DFT results

Task: estimate the DFT (PBEsol) result for Al1 Co1 Nb1 Pt1 (space group F222, orthorhombic).
Answer: bulk modulus 209 GPa

Task: estimate the MACE-MPA-0 (machine-learned potential) result for RuIrS4 (space group P21/c).
Answer: bulk modulus 210 GPa

Task: estimate the DFT (PBEsol) result for Ag5 Au6 In1 (space group Immm, orthorhombic).
Answer: bulk modulus 140 GPa

Task: estimate the DFT (PBEsol) result for Co5 Cr1 Mo2 (space group Cmmm, orthorhombic).
Answer: bulk modulus 284 GPa

Task: estimate the PET-MAD-S 1.6 (machine-learned potential) result for BaSr2Mg2In2 (space group R-3m).
Answer: bulk modulus 23 GPa

Task: estimate the GAM result for Be3CuS4 (space group P-43m).
Answer: bulk modulus 81 GPa

Task: estimate the DFT (PBEsol) result for Mg1 N2 Sn1 (space group I-42d, tetragonal).
Answer: bulk modulus 129 GPa

Q: What does MACE-MPA-0 (machine-learned potential) give for Nb2 S2 Te1 (space group Cm, monoclinic) (remark: doubtful: it relaxed to a cell whose proportions differ from the given one's by over 8%)?
A: The bulk modulus is 27 GPa.

Q: What does MACE-MPA-0 (machine-learned potential) give for Ag1 B1 Se2 (space group I-42d, tetragonal) (remark: doubtful: the cell is unstable against strain in DFT)?
A: The bulk modulus is 72 GPa.

Task: estimate the PET-MAD-S 1.6 (machine-learned potential) result for K4IBrCl2F4 (space group Amm2).
Answer: bulk modulus 23 GPa

Q: What does PET-OMat-S (machine-learned potential) give for Al4 As3 P1 (space group P3m1, trigonal)?
A: The bulk modulus is 68 GPa.

Q: What does r2SCAN meta-GGA give for C1 Ge4 Si9 (space group Cm, monoclinic)?
A: The bulk modulus is 95 GPa.

Task: estimate the MACE-MPA-0 (machine-learned potential) result for LaRu2AlO6 (space group Pmn21).
Answer: bulk modulus 184 GPa

Q: What does PET-OMat-S (machine-learned potential) give for Fe4ZnGa (space group C2/m)?
A: The bulk modulus is 139 GPa.

Task: estimate the PET-OMat-S (machine-learned potential) result for Al4 Ge2 La2 Ni1 (space group I4/mmm, tetragonal).
Answer: bulk modulus 71 GPa

Q: What does SevenNet-l3i5 (machine-learned potential) give for In1 Ti5 (space group Amm2, orthorhombic)?
A: The bulk modulus is 108 GPa.

Q: What does PET-OMAD-S (machine-learned potential) give for Ge2 Mo1 Ru1 (space group P21, monoclinic)?
A: The bulk modulus is 190 GPa.

When La2 O3 (A-type hexagonal, P-3m1) is measured, the bulk modulus is 113 GPa.
Q: What does AM05 give for La2 O3 (space group R-3c, rhombohedral)?
A: The bulk modulus is 107 GPa.

Task: estimate the PET-OMAD-S+D3(BJ) (machine-learned potential) result for Bi1 Br6 Cs1 Sr1 (space group P312, trigonal) (remark: doubtful: it relaxed to a cell whose proportions differ from the given one's by over 8%).
Answer: bulk modulus 14 GPa

Task: estimate the PET-MAD-S 1.6 (machine-learned potential) result for B1 Hf4 In2 N1 (space group P-3m1, trigonal).
Answer: bulk modulus 99 GPa

Q: What does DFT (PBEsol) give for NbW2Al (space group Immm)?
A: The bulk modulus is 225 GPa.

Q: What does MACE-MPA-0+D3(BJ) (machine-learned potential) give for Mo2 S2 Se1 Te1 (space group Pm, monoclinic)?
A: The bulk modulus is 56 GPa.

Q: What does MACE-MPA-0+D3(BJ) (machine-learned potential) give for Mg1 S1 Se7 Zn7 (space group Cm, monoclinic)?
A: The bulk modulus is 64 GPa.

Task: estimate the DFT (PBEsol) result for Cu2 Mg1 Zn4 (space group I4/mmm, tetragonal).
Answer: bulk modulus 100 GPa

Task: estimate the DFT (PBEsol) result for Ag3 Au3 Cu1 (space group Imm2, orthorhombic).
Answer: bulk modulus 148 GPa

Task: estimate the PET-OMat-S (machine-learned potential) result for Fe2 Ni1 Pd3 (space group C2/m, monoclinic).
Answer: bulk modulus 87 GPa

Q: What does PET-OMat-S (machine-learned potential) give for Y2RuFe3 (space group P63/mmc)?
A: The bulk modulus is 66 GPa.

Q: What does r2SCAN meta-GGA give for La2FeGe4 (space group Amm2) (remark: doubtful)?
A: The bulk modulus is 73 GPa.

Task: estimate the MACE-MPA-0 (machine-learned potential) result for Al6 Cu1 Li3 Ni2 Zr6 (space group P-6, hexagonal).
Answer: bulk modulus 102 GPa

Q: What does MACE-MPA-0+D3(BJ) (machine-learned potential) give for Hg2 O3 Zn1 (space group Cmc21, orthorhombic)?
A: The bulk modulus is 105 GPa.

Q: What does PET-MAD-S 1.6 (machine-learned potential) give for In2 Se1 Te1 (space group R-3m, rhombohedral)?
A: The bulk modulus is 46 GPa.

Q: What does HSE06 hybrid DFT give for CdSiPAs (space group I212121)?
A: The bulk modulus is 76 GPa.